Simulation summary

compound  symmetry  functional  remark  ΔH_mix relative to Rb₄PtAs₂ (R3̄m) and Rb₄PtP₂ (R3̄m) [meV/atom]
monoclinic Rb₈Pt₂As₃P  Cm, monoclinic  WC  doubtful: it includes the strain energy of another functional's geometry  -0.405